Relaxed structures from a DFT study of these cases:
- bis(acetylacetonato)dicarbonylruthenium adsorbed on Si(100)-(2×1), with one H on each dimer atom
- the reaction Si-H* + Ru(acac)2(CO)2 → Si-Ru(acac)(CO)2* + Hacac (Ru(acac)2(CO)2 = bis(acetylacetonato)dicarbonylruthenium) on Si(100)-(2×1), with one H on each dimer atom
- the reaction Ru(acac)2(CO)2 → Ru(acac)(CO)2* + acac* (opening one of the surface's Si-Si bonds; Ru(acac)2(CO)2 = bis(acetylacetonato)dicarbonylruthenium) on Si(100)-(2×1), with one H on each dimer atom
- the reaction Ru(acac)2(CO)2 → RuC12H14O6* (in which the surface's Si-Si bond parts; Ru(acac)2(CO)2 = bis(acetylacetonato)dicarbonylruthenium) on Si(100)-(2×1), with one H on each dimer atom

They can include metastable forms and reference structures, such as a clean host or a free molecule. Learned potentials proposed many of the starting structures, and made any amorphous part.

A slab (C12H62O6RuSi112), relaxed in r2SCAN+rVV10 with the first 64 atoms held:
193
Lattice="15.3747 0 0 0 15.3747 0 0 0 32.5" pbc="T T F"
H 1.14 0 6.006
H 2.704 0 6.006
H 4.983 0 6.006
H 6.548 0 6.006
H 8.827 0 6.006
H 10.392 0 6.006
H 12.67 0 6.006
H 14.235 0 6.006
H 1.136 3.844 6
H 2.707 3.844 6
H 4.98 3.844 6
H 6.551 3.844 6
H 8.824 3.844 6
H 10.394 3.844 6
H 12.668 3.844 6
H 14.238 3.844 6
H 1.14 7.687 6.006
H 2.704 7.687 6.006
H 4.983 7.687 6.006
H 6.548 7.687 6.006
H 8.827 7.687 6.006
H 10.392 7.687 6.006
H 12.67 7.687 6.006
H 14.235 7.687 6.006
H 1.136 11.531 6
H 2.707 11.531 6
H 4.98 11.531 6
H 6.551 11.531 6
H 8.824 11.531 6
H 10.394 11.531 6
H 12.668 11.531 6
H 14.238 11.531 6
Si 0 0 6.928
Si 3.844 0 6.928
Si 7.687 0 6.928
Si 11.531 0 6.928
Si 0 3.844 6.928
Si 3.844 3.844 6.928
Si 7.687 3.844 6.928
Si 11.531 3.844 6.928
Si 0 7.687 6.928
Si 3.844 7.687 6.928
Si 7.687 7.687 6.928
Si 11.531 7.687 6.928
Si 0 11.531 6.928
Si 3.844 11.531 6.928
Si 7.687 11.531 6.928
Si 11.531 11.531 6.928
Si 0 1.922 8.287
Si 3.844 1.922 8.287
Si 7.687 1.922 8.287
Si 11.531 1.922 8.287
Si 0 5.766 8.287
Si 3.844 5.766 8.287
Si 7.687 5.766 8.287
Si 11.531 5.766 8.287
Si 0 9.609 8.287
Si 3.844 9.609 8.287
Si 7.687 9.609 8.287
Si 11.531 9.609 8.287
Si 0 13.453 8.287
Si 3.844 13.453 8.287
Si 7.687 13.453 8.287
Si 11.531 13.453 8.287
Si 1.922 1.956 9.644
Si 5.766 1.957 9.646
Si 9.609 1.957 9.645
Si 13.453 1.956 9.645
Si 1.922 5.733 9.644
Si 5.766 5.732 9.646
Si 9.609 5.733 9.645
Si 13.453 5.732 9.645
Si 1.922 9.641 9.644
Si 5.765 9.641 9.644
Si 9.609 9.641 9.644
Si 13.453 9.641 9.644
Si 1.921 13.419 9.642
Si 5.765 13.42 9.643
Si 9.61 13.42 9.642
Si 13.453 13.421 9.644
Si 1.92 -0.001 10.915
Si 5.767 0 10.917
Si 9.611 0 10.915
Si 13.453 0 10.919
Si 1.922 7.687 10.919
Si 5.766 7.687 10.92
Si 9.608 7.687 10.92
Si 13.453 7.687 10.918
Si 1.923 3.845 11.087
Si 5.771 3.845 11.09
Si 9.606 3.845 11.09
Si 13.45 3.843 11.09
Si 1.92 11.531 11.083
Si 5.764 11.531 11.082
Si 9.61 11.53 11.082
Si 13.455 11.531 11.083
Si 0.001 0 12.236
Si 7.691 0.001 12.23
Si 11.531 0 12.234
Si 0 7.687 12.234
Si 3.844 7.686 12.235
Si 7.687 7.685 12.238
Si 11.531 7.687 12.234
Si 3.841 15.372 12.227
Si 0 3.844 12.489
Si 3.846 3.847 12.488
Si 7.69 3.847 12.5
Si 11.528 3.844 12.493
Si 0.001 11.531 12.487
Si 3.841 11.53 12.482
Si 7.687 11.53 12.48
Si 11.534 11.53 12.481
Si 0.001 1.813 13.73
Si 3.844 1.81 13.717
Si 7.693 1.808 13.729
Si 11.527 1.809 13.732
Si -0.001 5.875 13.729
Si 3.848 5.877 13.732
Si 7.687 5.881 13.742
Si 11.528 5.878 13.732
Si 0 9.5 13.727
Si 3.842 9.502 13.724
Si 7.687 9.504 13.723
Si 11.533 9.503 13.723
Si 0.001 13.561 13.73
Si 3.843 13.559 13.722
Si 7.688 13.558 13.716
Si 11.533 13.558 13.722
Si 1.927 1.206 14.945
Si 5.765 1.195 14.929
Si 13.452 1.203 14.948
Si 1.923 6.484 14.946
Si 13.452 6.485 14.948
Si 1.923 8.892 14.946
Si 5.764 8.9 14.943
Si 9.611 8.904 14.942
Si 13.452 8.893 14.946
Si 1.926 14.172 14.947
Si 5.767 14.164 14.936
Si 9.609 14.156 14.939
Si 13.452 14.169 14.946
Si 9.61 1.186 14.954
Si 5.763 6.495 14.959
Si 9.611 6.499 14.954
O 7.739 3.851 16.24
H 1.931 1.742 16.34
H 5.741 1.745 16.311
H 13.452 1.735 16.343
H 1.92 5.951 16.342
H 13.454 5.952 16.343
H 1.923 9.427 16.341
H 5.763 9.444 16.335
H 9.611 9.445 16.335
H 13.452 9.43 16.34
H 1.93 13.639 16.343
H 5.771 13.617 16.326
H 9.607 13.611 16.331
H 13.447 13.634 16.341
H 9.625 1.695 16.357
H 5.743 5.983 16.361
H 9.629 5.99 16.356
C 7.481 3.673 17.347
H 4.026 0.308 17.651
H 10.153 0.068 18.486
C 4.484 0.025 18.603
H 4.649 14.325 18.616
C 5.751 0.807 18.79
H 6.938 14.429 18.784
C 6.973 0.131 18.878
O 5.588 2.068 18.851
H 3.013 5.461 18.901
C 8.229 0.695 19.136
Ru 7.109 3.43 19.139
O 5.579 4.79 19.05
H 9.166 14.119 19.144
H 4.065 6.838 19.184
O 8.5 1.928 19.299
C 9.425 15.169 19.253
H 3.775 0.3 19.386
C 8.381 4.727 19.539
C 3.65 5.941 19.648
O 9.164 5.526 19.785
C 4.765 5 20.006
H 9.902 15.331 20.221
H 3.045 6.215 20.509
O 6.724 3.032 21.13
C 4.814 4.45 21.292
C 5.75 3.531 21.779
H 4.04 4.763 21.978
H 5.494 1.963 23.188
C 5.634 3.045 23.195
H 6.571 3.241 23.719
H 4.811 3.514 23.73

A slab (C12H62O6RuSi112), relaxed in r2SCAN+rVV10 with the first 64 atoms held:
193
Lattice="15.3747 0 0 0 15.3747 0 0 0 32.5" pbc="T T F"
H 1.14 0 6.006
H 2.704 0 6.006
H 4.983 0 6.006
H 6.548 0 6.006
H 8.827 0 6.006
H 10.392 0 6.006
H 12.67 0 6.006
H 14.235 0 6.006
H 1.136 3.844 6
H 2.707 3.844 6
H 4.98 3.844 6
H 6.551 3.844 6
H 8.824 3.844 6
H 10.394 3.844 6
H 12.668 3.844 6
H 14.238 3.844 6
H 1.14 7.687 6.006
H 2.704 7.687 6.006
H 4.983 7.687 6.006
H 6.548 7.687 6.006
H 8.827 7.687 6.006
H 10.392 7.687 6.006
H 12.67 7.687 6.006
H 14.235 7.687 6.006
H 1.136 11.531 6
H 2.707 11.531 6
H 4.98 11.531 6
H 6.551 11.531 6
H 8.824 11.531 6
H 10.394 11.531 6
H 12.668 11.531 6
H 14.238 11.531 6
Si 0 0 6.928
Si 3.844 0 6.928
Si 7.687 0 6.928
Si 11.531 0 6.928
Si 0 3.844 6.928
Si 3.844 3.844 6.928
Si 7.687 3.844 6.928
Si 11.531 3.844 6.928
Si 0 7.687 6.928
Si 3.844 7.687 6.928
Si 7.687 7.687 6.928
Si 11.531 7.687 6.928
Si 0 11.531 6.928
Si 3.844 11.531 6.928
Si 7.687 11.531 6.928
Si 11.531 11.531 6.928
Si 0 1.922 8.287
Si 3.844 1.922 8.287
Si 7.687 1.922 8.287
Si 11.531 1.922 8.287
Si 0 5.766 8.287
Si 3.844 5.766 8.287
Si 7.687 5.766 8.287
Si 11.531 5.766 8.287
Si 0 9.609 8.287
Si 3.844 9.609 8.287
Si 7.687 9.609 8.287
Si 11.531 9.609 8.287
Si 0 13.453 8.287
Si 3.844 13.453 8.287
Si 7.687 13.453 8.287
Si 11.531 13.453 8.287
Si 1.922 1.954 9.642
Si 5.765 1.955 9.643
Si 9.609 1.953 9.643
Si 13.453 1.953 9.644
Si 1.922 5.735 9.642
Si 5.765 5.735 9.644
Si 9.609 5.734 9.642
Si 13.454 5.733 9.643
Si 1.922 9.644 9.645
Si 5.766 9.644 9.645
Si 9.609 9.644 9.646
Si 13.453 9.644 9.646
Si 1.922 13.419 9.645
Si 5.766 13.419 9.645
Si 9.609 13.419 9.646
Si 13.453 13.419 9.646
Si 1.92 0 10.917
Si 5.765 0 10.918
Si 9.61 -0.001 10.919
Si 13.451 0 10.919
Si 1.923 7.688 10.918
Si 5.767 7.689 10.919
Si 9.61 7.688 10.918
Si 13.454 7.687 10.917
Si 1.923 3.845 11.08
Si 5.764 3.845 11.082
Si 9.609 3.844 11.08
Si 13.454 3.844 11.082
Si 1.919 11.531 11.09
Si 5.768 11.532 11.09
Si 9.614 11.532 11.093
Si 13.449 11.532 11.092
Si -0.001 0 12.234
Si 3.841 0.002 12.231
Si 7.686 -0.001 12.233
Si 0.001 7.687 12.233
Si 3.845 7.689 12.235
Si 7.689 7.69 12.235
Si 11.533 7.686 12.232
Si 11.53 15.372 12.237
Si 0.004 3.843 12.479
Si 3.843 3.846 12.483
Si 7.686 3.845 12.478
Si 11.53 3.843 12.479
Si 3.844 11.532 12.489
Si 7.691 11.534 12.494
Si 11.533 11.533 12.504
Si 15.371 11.532 12.494
Si 0.002 1.818 13.722
Si 3.841 1.817 13.723
Si 7.687 1.818 13.718
Si 11.53 1.818 13.72
Si 0.004 5.869 13.72
Si 3.843 5.874 13.726
Si 7.687 5.872 13.722
Si 11.532 5.868 13.719
Si -0.001 9.496 13.731
Si 3.844 9.501 13.73
Si 7.693 9.5 13.734
Si 11.538 9.491 13.732
Si 3.84 13.566 13.726
Si 7.691 13.567 13.735
Si 11.53 13.57 13.744
Si 15.37 13.567 13.733
Si 1.921 1.208 14.945
Si 5.765 1.215 14.938
Si 9.607 1.216 14.939
Si 13.454 1.22 14.941
Si 1.922 6.481 14.945
Si 5.767 6.479 14.943
Si 9.61 6.474 14.939
Si 13.456 6.466 14.938
Si 1.922 8.889 14.949
Si 5.768 8.886 14.945
Si 9.616 8.879 14.948
Si 1.92 14.174 14.948
Si 5.762 14.184 14.939
Si 13.457 8.868 14.951
Si 9.607 14.184 14.964
Si 13.454 14.191 14.957
O 11.667 11.503 16.137
H 1.921 1.746 16.338
H 5.767 1.748 16.334
H 9.601 1.775 16.324
H 13.454 1.765 16.332
H 1.922 5.943 16.339
H 5.769 5.945 16.339
H 9.608 5.931 16.333
H 13.454 5.925 16.33
H 1.922 9.422 16.344
H 5.764 9.409 16.345
H 9.607 9.397 16.348
H 1.924 13.642 16.343
H 5.747 13.671 16.341
H 13.474 9.369 16.356
H 9.585 13.669 16.364
H 13.476 13.691 16.362
C 11.422 11.615 17.255
H 6.665 11.741 17.367
C 6.751 11.566 18.443
H 9.879 0.919 18.66
H 11.634 0.949 18.693
H 10.301 7.292 18.677
H 6.019 10.814 18.73
C 8.158 11.144 18.746
O 9.015 12.083 18.7
O 11.088 13.873 18.824
H 6.536 12.512 18.939
H 7.576 9.126 19.01
C 8.423 9.797 19.019
Ru 11.033 11.834 19.042
C 10.75 0.751 19.299
C 9.671 9.224 19.287
O 10.796 9.818 19.344
C 12.849 11.716 19.438
C 9.76 7.742 19.513
H 8.78 7.277 19.591
O 13.968 11.631 19.674
C 10.749 14.69 19.739
H 10.707 1.441 20.138
H 10.339 7.545 20.416
O 10.478 11.998 21.024
C 10.375 14.379 21.052
C 10.257 13.103 21.614
H 10.138 15.215 21.694
C 9.827 12.968 23.046
H 8.927 12.351 23.092
H 9.634 13.929 23.516
H 10.603 12.439 23.604

A slab (C12H62O6RuSi112), relaxed in r2SCAN+rVV10 with the first 64 atoms held:
193
Lattice="15.3747 0 0 0 15.3747 0 0 0 32.5" pbc="T T F"
H 1.14 0 6.006
H 2.704 0 6.006
H 4.983 0 6.006
H 6.548 0 6.006
H 8.827 0 6.006
H 10.392 0 6.006
H 12.67 0 6.006
H 14.235 0 6.006
H 1.136 3.844 6
H 2.707 3.844 6
H 4.98 3.844 6
H 6.551 3.844 6
H 8.824 3.844 6
H 10.394 3.844 6
H 12.668 3.844 6
H 14.238 3.844 6
H 1.14 7.687 6.006
H 2.704 7.687 6.006
H 4.983 7.687 6.006
H 6.548 7.687 6.006
H 8.827 7.687 6.006
H 10.392 7.687 6.006
H 12.67 7.687 6.006
H 14.235 7.687 6.006
H 1.136 11.531 6
H 2.707 11.531 6
H 4.98 11.531 6
H 6.551 11.531 6
H 8.824 11.531 6
H 10.394 11.531 6
H 12.668 11.531 6
H 14.238 11.531 6
Si 0 0 6.928
Si 3.844 0 6.928
Si 7.687 0 6.928
Si 11.531 0 6.928
Si 0 3.844 6.928
Si 3.844 3.844 6.928
Si 7.687 3.844 6.928
Si 11.531 3.844 6.928
Si 0 7.687 6.928
Si 3.844 7.687 6.928
Si 7.687 7.687 6.928
Si 11.531 7.687 6.928
Si 0 11.531 6.928
Si 3.844 11.531 6.928
Si 7.687 11.531 6.928
Si 11.531 11.531 6.928
Si 0 1.922 8.287
Si 3.844 1.922 8.287
Si 7.687 1.922 8.287
Si 11.531 1.922 8.287
Si 0 5.766 8.287
Si 3.844 5.766 8.287
Si 7.687 5.766 8.287
Si 11.531 5.766 8.287
Si 0 9.609 8.287
Si 3.844 9.609 8.287
Si 7.687 9.609 8.287
Si 11.531 9.609 8.287
Si 0 13.453 8.287
Si 3.844 13.453 8.287
Si 7.687 13.453 8.287
Si 11.531 13.453 8.287
Si 1.924 1.948 9.65
Si 9.607 1.949 9.65
Si 5.765 1.959 9.645
Si 13.453 1.956 9.645
Si 1.919 5.736 9.639
Si 5.765 5.732 9.644
Si 9.613 5.739 9.637
Si 13.453 5.731 9.645
Si 1.919 9.636 9.639
Si 5.765 9.637 9.643
Si 9.612 9.636 9.638
Si 13.453 9.643 9.645
Si 1.924 13.428 9.65
Si 5.766 13.417 9.643
Si 13.453 13.421 9.645
Si 9.606 13.429 9.65
Si 1.941 0.001 10.947
Si 5.765 0 10.912
Si 9.586 0.003 10.949
Si 13.452 0.001 10.919
Si 1.921 7.686 10.919
Si 5.766 7.685 10.921
Si 9.609 7.687 10.92
Si 13.451 7.687 10.918
Si 1.912 3.85 11.073
Si 5.766 3.846 11.088
Si 13.453 3.843 11.09
Si 9.623 3.853 11.069
Si 1.91 11.524 11.07
Si 5.765 11.526 11.08
Si 9.622 11.524 11.069
Si 13.452 11.532 11.087
Si 0.001 0.001 12.238
Si 11.528 0.002 12.238
Si 3.843 7.682 12.236
Si 7.688 7.682 12.238
Si 11.531 7.686 12.235
Si 15.373 7.688 12.233
Si 3.881 0 12.268
Si 7.646 0.007 12.273
Si 0.001 3.842 12.489
Si 11.531 3.843 12.491
Si 3.825 3.851 12.47
Si 7.711 3.86 12.463
Si -0.001 11.532 12.487
Si 3.827 11.513 12.461
Si 7.705 11.51 12.458
Si 11.531 11.531 12.489
Si 0.003 1.811 13.734
Si 3.832 1.834 13.725
Si 11.527 1.811 13.734
Si 7.704 1.853 13.723
Si 3.842 5.87 13.732
Si 7.691 5.872 13.733
Si 11.529 5.875 13.731
Si 15.372 5.876 13.726
Si 3.843 9.498 13.724
Si 7.69 9.497 13.726
Si 11.53 9.499 13.728
Si 15.372 9.501 13.725
Si 3.818 13.529 13.715
Si 7.711 13.526 13.708
Si 11.528 13.564 13.729
Si 15.373 13.563 13.73
Si 1.918 6.489 14.943
Si 13.452 6.483 14.948
Si 1.921 8.896 14.943
Si 5.765 8.889 14.944
Si 9.61 8.889 14.948
Si 13.452 8.892 14.947
Si 13.45 14.172 14.95
Si 1.922 1.207 14.963
Si 9.608 1.207 14.965
Si 13.452 1.206 14.95
Si 5.766 6.478 14.952
Si 9.609 6.48 14.957
Si 5.768 13.496 15.02
Si 1.916 14.171 14.958
Si 9.608 14.171 14.956
Si 5.768 1.915 15.057
H 5.746 3.248 15.716
H 5.757 12.255 15.844
O 5.812 14.694 16.199
H 13.453 1.739 16.345
H 9.612 5.947 16.35
H 13.457 5.949 16.342
H 1.905 5.969 16.341
H 5.762 5.953 16.348
H 1.923 9.431 16.338
H 5.764 9.427 16.337
H 9.608 9.433 16.34
H 13.454 9.428 16.34
H 1.914 13.629 16.349
H 9.605 13.622 16.342
H 13.451 13.634 16.343
C 5.894 0.616 16.443
H 1.922 1.732 16.357
H 9.624 1.728 16.36
H 2.829 4.278 17.699
O 7.765 3.51 17.762
C 7.116 2.572 17.934
O 4.356 2.322 18.091
H 3.343 12.674 18.208
Ru 6.021 1.124 18.264
H 1.786 3.109 18.497
O 7.584 15.224 18.602
C 2.632 3.784 18.651
H 8.736 12.307 18.707
O 4.636 15.022 18.725
H 9.573 13.871 18.885
C 4.943 13.822 19.002
C 7.44 14.008 18.951
C 3.836 2.978 19.054
C 6.239 13.311 19.125
C 3.774 12.895 19.188
C 8.727 13.273 19.214
H 2.357 4.522 19.402
H 6.329 12.267 19.397
H 4.058 11.957 19.662
H 3.002 13.393 19.774
H 8.825 13.081 20.285
O 6.037 1.435 20.372
C 4.244 2.997 20.39
C 5.268 2.234 20.978
H 3.672 3.632 21.053
C 5.49 2.34 22.463
H 6.516 2.667 22.646
H 5.389 1.349 22.908
H 4.799 3.027 22.945

A slab (C12H62O6RuSi112), relaxed in r2SCAN+rVV10 with the first 64 atoms held:
193
Lattice="15.3747 0 0 0 15.3747 0 0 0 32.5" pbc="T T F"
H 1.14 0 6.006
H 2.704 0 6.006
H 4.983 0 6.006
H 6.548 0 6.006
H 8.827 0 6.006
H 10.392 0 6.006
H 12.67 0 6.006
H 14.235 0 6.006
H 1.136 3.844 6
H 2.707 3.844 6
H 4.98 3.844 6
H 6.551 3.844 6
H 8.824 3.844 6
H 10.394 3.844 6
H 12.668 3.844 6
H 14.238 3.844 6
H 1.14 7.687 6.006
H 2.704 7.687 6.006
H 4.983 7.687 6.006
H 6.548 7.687 6.006
H 8.827 7.687 6.006
H 10.392 7.687 6.006
H 12.67 7.687 6.006
H 14.235 7.687 6.006
H 1.136 11.531 6
H 2.707 11.531 6
H 4.98 11.531 6
H 6.551 11.531 6
H 8.824 11.531 6
H 10.394 11.531 6
H 12.668 11.531 6
H 14.238 11.531 6
Si 0 0 6.928
Si 3.844 0 6.928
Si 7.687 0 6.928
Si 11.531 0 6.928
Si 0 3.844 6.928
Si 3.844 3.844 6.928
Si 7.687 3.844 6.928
Si 11.531 3.844 6.928
Si 0 7.687 6.928
Si 3.844 7.687 6.928
Si 7.687 7.687 6.928
Si 11.531 7.687 6.928
Si 0 11.531 6.928
Si 3.844 11.531 6.928
Si 7.687 11.531 6.928
Si 11.531 11.531 6.928
Si 0 1.922 8.287
Si 3.844 1.922 8.287
Si 7.687 1.922 8.287
Si 11.531 1.922 8.287
Si 0 5.766 8.287
Si 3.844 5.766 8.287
Si 7.687 5.766 8.287
Si 11.531 5.766 8.287
Si 0 9.609 8.287
Si 3.844 9.609 8.287
Si 7.687 9.609 8.287
Si 11.531 9.609 8.287
Si 0 13.453 8.287
Si 3.844 13.453 8.287
Si 7.687 13.453 8.287
Si 11.531 13.453 8.287
Si 1.922 1.953 9.643
Si 5.765 1.954 9.643
Si 9.608 1.955 9.643
Si 13.453 1.954 9.643
Si 1.922 5.734 9.643
Si 5.765 5.734 9.643
Si 9.609 5.735 9.644
Si 13.453 5.735 9.643
Si 1.922 9.643 9.645
Si 5.766 9.643 9.645
Si 9.609 9.643 9.646
Si 13.453 9.644 9.646
Si 1.922 13.418 9.645
Si 5.766 13.419 9.645
Si 9.609 13.419 9.646
Si 13.453 13.418 9.646
Si 1.921 -0.001 10.918
Si 5.765 0 10.918
Si 9.608 0.001 10.917
Si 13.452 0 10.918
Si 1.922 7.688 10.918
Si 5.768 7.688 10.917
Si 9.611 7.689 10.92
Si 13.452 7.689 10.919
Si 1.923 3.843 11.081
Si 5.764 3.844 11.08
Si 9.608 3.845 11.082
Si 13.453 3.844 11.079
Si 1.919 11.531 11.09
Si 5.768 11.531 11.09
Si 9.613 11.531 11.092
Si 13.448 11.531 11.093
Si 3.843 -0.001 12.234
Si 7.686 0.001 12.233
Si 11.529 0.001 12.232
Si 0.001 7.689 12.234
Si 3.846 7.686 12.232
Si 7.688 7.688 12.235
Si 11.532 7.691 12.238
Si -0.001 15.373 12.234
Si 0.001 3.843 12.478
Si 3.845 3.843 12.482
Si 7.684 3.845 12.479
Si 11.532 3.846 12.479
Si 3.843 11.53 12.489
Si 7.691 11.531 12.494
Si 11.529 11.53 12.504
Si 15.372 11.529 12.494
Si 0 1.817 13.72
Si 3.844 1.814 13.725
Si 7.683 1.819 13.72
Si 11.53 1.82 13.718
Si 0 5.87 13.719
Si 3.847 5.871 13.723
Si 7.686 5.871 13.722
Si 11.531 5.87 13.72
Si 3.846 9.497 13.727
Si 7.692 9.496 13.734
Si 11.532 9.493 13.745
Si 15.37 9.496 13.735
Si 3.843 13.563 13.73
Si 7.689 13.567 13.731
Si 11.525 13.572 13.733
Si 15.369 13.563 13.733
Si 1.92 1.211 14.942
Si 5.765 1.207 14.945
Si 9.606 1.222 14.938
Si 13.452 1.215 14.938
Si 1.922 6.472 14.938
Si 5.766 6.48 14.945
Si 9.608 6.469 14.941
Si 13.455 6.472 14.939
Si 1.925 8.878 14.94
Si 5.767 8.888 14.948
Si 1.92 14.179 14.944
Si 5.765 14.174 14.948
Si 13.447 14.184 14.947
Si 9.608 8.872 14.957
Si 13.455 8.879 14.964
Si 9.605 14.194 14.951
O 11.401 11.561 16.159
H 1.918 1.744 16.338
H 5.765 1.745 16.338
H 9.608 1.763 16.331
H 13.456 1.76 16.33
H 1.921 5.94 16.334
H 5.765 5.942 16.338
H 9.609 5.925 16.333
H 13.458 5.915 16.326
H 1.938 9.389 16.342
H 5.763 9.421 16.343
H 5.764 13.641 16.343
H 1.925 13.66 16.344
H 13.455 13.666 16.346
H 9.587 9.375 16.362
H 13.476 9.392 16.364
H 9.587 13.693 16.356
C 11.7 11.497 17.268
H 1.156 11.347 17.363
C 1.066 11.584 18.426
H 12.835 0.505 18.639
H 13.299 6.924 18.65
O 14.169 11.092 18.651
C 15.034 12.024 18.704
H 1.799 12.348 18.675
O 12.113 9.302 18.898
H 11.574 6.82 18.952
H 1.276 10.666 18.976
Ru 12.161 11.347 19.046
C 14.778 13.374 18.967
H 0.256 14.038 18.962
C 13.531 13.959 19.217
O 12.402 13.372 19.275
C 13.449 0.069 19.429
H 14.428 0.542 19.423
C 12.53 7.073 19.411
C 10.36 11.463 19.502
C 12.528 8.52 19.812
O 9.249 11.536 19.775
H 12.727 6.41 20.25
H 12.946 0.271 20.376
O 12.79 11.253 21.011
C 12.974 8.878 21.091
C 13.079 10.171 21.614
H 13.274 8.067 21.739
C 13.584 10.358 23.016
H 14.49 10.967 22.988
H 13.798 9.414 23.511
H 12.844 10.914 23.593

A slab (C12H62O6RuSi112), relaxed in r2SCAN+rVV10 with the first 64 atoms held:
193
Lattice="15.3747 0 0 0 15.3747 0 0 0 32.5" pbc="T T F"
H 1.14 0 6.006
H 2.704 0 6.006
H 4.983 0 6.006
H 6.548 0 6.006
H 8.827 0 6.006
H 10.392 0 6.006
H 12.67 0 6.006
H 14.235 0 6.006
H 1.136 3.844 6
H 2.707 3.844 6
H 4.98 3.844 6
H 6.551 3.844 6
H 8.824 3.844 6
H 10.394 3.844 6
H 12.668 3.844 6
H 14.238 3.844 6
H 1.14 7.687 6.006
H 2.704 7.687 6.006
H 4.983 7.687 6.006
H 6.548 7.687 6.006
H 8.827 7.687 6.006
H 10.392 7.687 6.006
H 12.67 7.687 6.006
H 14.235 7.687 6.006
H 1.136 11.531 6
H 2.707 11.531 6
H 4.98 11.531 6
H 6.551 11.531 6
H 8.824 11.531 6
H 10.394 11.531 6
H 12.668 11.531 6
H 14.238 11.531 6
Si 0 0 6.928
Si 3.844 0 6.928
Si 7.687 0 6.928
Si 11.531 0 6.928
Si 0 3.844 6.928
Si 3.844 3.844 6.928
Si 7.687 3.844 6.928
Si 11.531 3.844 6.928
Si 0 7.687 6.928
Si 3.844 7.687 6.928
Si 7.687 7.687 6.928
Si 11.531 7.687 6.928
Si 0 11.531 6.928
Si 3.844 11.531 6.928
Si 7.687 11.531 6.928
Si 11.531 11.531 6.928
Si 0 1.922 8.287
Si 3.844 1.922 8.287
Si 7.687 1.922 8.287
Si 11.531 1.922 8.287
Si 0 5.766 8.287
Si 3.844 5.766 8.287
Si 7.687 5.766 8.287
Si 11.531 5.766 8.287
Si 0 9.609 8.287
Si 3.844 9.609 8.287
Si 7.687 9.609 8.287
Si 11.531 9.609 8.287
Si 0 13.453 8.287
Si 3.844 13.453 8.287
Si 7.687 13.453 8.287
Si 11.531 13.453 8.287
Si 5.766 1.96 9.647
Si 13.453 1.956 9.644
Si 1.92 5.735 9.64
Si 5.766 5.729 9.646
Si 9.61 5.732 9.642
Si 13.452 5.732 9.643
Si 1.919 9.637 9.638
Si 5.766 9.636 9.643
Si 9.612 9.633 9.636
Si 13.454 9.646 9.641
Si 5.766 13.42 9.643
Si 13.452 13.422 9.641
Si 1.925 1.949 9.65
Si 9.606 1.949 9.651
Si 1.926 13.431 9.65
Si 9.605 13.433 9.652
Si 5.766 0.002 10.916
Si 13.447 0 10.916
Si 1.924 7.687 10.918
Si 5.768 7.682 10.922
Si 9.609 7.684 10.918
Si 13.457 7.691 10.91
Si 1.945 0.004 10.95
Si 9.581 0.006 10.954
Si 1.915 3.849 11.076
Si 5.767 3.845 11.097
Si 9.611 3.845 11.083
Si 13.45 3.844 11.086
Si 1.91 11.525 11.067
Si 5.766 11.527 11.075
Si 9.627 11.522 11.061
Si 13.455 11.536 11.082
Si 11.526 0.004 12.239
Si 15.372 -0.001 12.231
Si 0 7.69 12.229
Si 3.845 7.684 12.235
Si 7.69 7.677 12.241
Si 11.538 7.694 12.223
Si 3.884 0.01 12.276
Si 7.642 0.011 12.284
Si 7.71 11.505 12.443
Si 3.827 3.849 12.48
Si 7.699 3.842 12.494
Si 11.529 3.84 12.489
Si 15.373 3.846 12.484
Si 0 11.535 12.483
Si 3.828 11.516 12.456
Si 11.535 11.537 12.481
Si 3.84 1.838 13.749
Si 11.519 1.81 13.739
Si 15.364 1.812 13.718
Si 0 5.878 13.724
Si 3.844 5.873 13.732
Si 7.693 5.869 13.746
Si 11.54 5.881 13.711
Si -0.001 9.505 13.72
Si 3.846 9.503 13.72
Si 7.689 9.5 13.718
Si 11.538 9.507 13.716
Si 3.82 13.531 13.709
Si 7.724 13.515 13.692
Si 0 13.565 13.728
Si 11.531 13.564 13.729
Si 7.67 1.832 13.774
Si 1.906 1.208 14.941
Si 13.449 1.205 14.948
Si 1.919 6.502 14.938
Si 9.63 6.508 14.931
Si 13.453 6.489 14.941
Si 1.922 8.906 14.937
Si 5.768 8.896 14.942
Si 9.616 8.91 14.933
Si 13.454 8.897 14.942
Si 13.453 14.172 14.949
Si 9.602 1.197 14.975
Si 5.764 6.486 14.954
Si 5.781 13.453 14.992
Si 1.918 14.174 14.955
Si 9.611 14.158 14.96
Si 5.741 1.871 15.15
H 5.737 3.197 15.82
H 5.768 12.183 15.771
O 5.84 14.609 16.202
H 1.871 1.729 16.335
H 13.46 1.741 16.342
H 1.901 5.999 16.342
H 9.691 6.012 16.332
H 13.448 5.951 16.335
H 1.922 9.439 16.332
H 5.768 9.432 16.335
H 9.616 9.441 16.328
H 13.453 9.433 16.335
H 9.604 13.606 16.344
H 13.455 13.635 16.342
H 9.622 1.712 16.374
H 5.746 5.965 16.353
H 1.919 13.64 16.35
C 5.806 0.519 16.52
H 2.514 4.074 17.312
H 7.886 4.942 17.343
H 9.318 4.059 17.838
O 7.257 2.51 17.989
O 4.506 2.571 18.113
C 8.398 4.516 18.208
Ru 5.883 1.035 18.336
C 2.521 3.775 18.363
C 3.294 2.495 18.491
C 7.124 15.077 18.638
H 1.496 3.687 18.717
C 7.519 3.457 18.804
O 7.864 14.213 18.808
H 3.038 4.565 18.911
H 8.642 5.31 18.91
O 4.402 15.099 18.857
C 2.651 1.35 18.973
H 2.507 13.434 19.033
C 3.206 0.072 19.114
H 1.609 1.456 19.244
C 2.344 14.33 19.633
H 1.288 14.588 19.634
C 7.094 3.59 20.128
O 5.781 1.63 20.39
H 7.446 4.464 20.657
H 2.653 14.095 20.655
C 6.293 2.689 20.85
C 6.013 2.963 22.302
H 4.936 2.933 22.47
H 6.411 3.918 22.636
H 6.451 2.161 22.902
